First-principles data

formula & space group & system & theory & remark & result \\
\hline
NiGaAlO$_4$ (001) surface & Imma & - & r²SCAN & on (001), next to Ni and O & kinetic barrier to dissociation of surface-bound H$_2$ with the r2SCAN meta-GGA 0.22 eV; transition-state energy E$_{TS}$ for dissociative adsorption of H$_2$ (r²SCAN) -0.14 eV \\
BaPd$_5$Sb$_2$ & Immm & neutral Va$_\text{Ba}$ & r²SCAN & - & change in net spin moment caused by a single vacancy 0.00 Bohr magnetons \\